Calculated properties

- amorphous In-Ga-Zn-O (In:Ga:Zn = 1:3:6), O atom (bonded to 1 In, 1 Ga and 2 Zn; 3.37 Å from the defect) at an O vacancy (charge +2; the missing O was bonded to 2 Ga and 1 Zn; nearest metals Ga at 2.0 Å, Zn at 2.5 Å, Zn at 3.1 Å, Ga at 3.2 Å and Zn at 3.4 Å): r2SCAN (remark: not checked against measurements; a learned potential made the glass; includes a lasting rearrangement of the glass; without the cell's charged background, about 0.2 eV higher per unit of positive charge; with the core hole its sign may differ) initial-state O 1s core-level binding energy shift relative to the O average in the defect-free film 0.58 eV, change in the atom's initial-state O 1s binding energy on introducing the defect 0.17 eV
- amorphous In-Ga-Zn-O (In:Ga:Zn = 3:2:1), O atom (bonded to 2 In and 1 Ga; 2.44 Å from the defect) at an O vacancy holding two H (charge 0; as two H on metals; the missing O was bonded to 1 In, 1 Ga and 1 Zn; nearest metals Ga at 1.8 Å, Zn at 1.9 Å, In at 2.2 Å, Ga at 3.2 Å and Ga at 3.5 Å): r2SCAN (remark: not checked against measurements; a learned potential made the glass; with the core hole its sign may differ) initial-state O 1s core-level binding energy shift relative to the O average in the defect-free film -0.07 eV, change in the atom's initial-state O 1s binding energy on introducing the defect -0.04 eV
- indium zinc oxide (amorphous, 1 In per 5 Zn), O atom (of a hydroxyl; neighbours Zn at 1.98 Å (which has 3 O), Zn at 2.01 Å (5 O), Zn at 2.08 Å (4 O); H at 0.996 Å; 1.0 Å from the defect) at interstitial H (charge -1; as a hydroxyl; nearest metals Zn at 2.4 Å, Zn at 2.4 Å, Zn at 2.4 Å, Zn at 2.6 Å and Zn at 2.7 Å): r2SCAN (remark: not checked against measurements; a learned potential made the glass; metals trap two of the electrons, and in HSE06 such forms are almost never as stable as charge +1; includes a lasting rearrangement of the glass; without the cell's charged background, about 0.2 eV higher per unit of positive charge; with the core hole its sign may differ) initial-state O 1s core-level binding energy shift relative to the O average in the defect-free film 0.85 eV, change in the atom's initial-state O 1s binding energy on introducing the defect 1.03 eV
- amorphous InGaZnO4, O atom (bonded to 1 Ga and 2 Zn; 2.66 Å from the defect) at an O vacancy holding one H (charge -1; as H on metal; the missing O was bonded to 1 In, 1 Ga and 1 Zn; nearest metals Zn at 1.7 Å, In at 1.9 Å, Ga at 2.3 Å, Ga at 2.6 Å and Ga at 3.1 Å): r2SCAN (remark: not checked against measurements; a learned potential made the glass; it may ionize in a larger cell; metals trap two of the electrons, and in HSE06 such forms are almost never as stable as charge +1; without the cell's charged background, about 0.2 eV higher per unit of positive charge; with the core hole its sign may differ) initial-state O 1s core-level binding energy shift relative to the O average in the defect-free film -0.19 eV, change in the atom's initial-state O 1s binding energy on introducing the defect 0.01 eV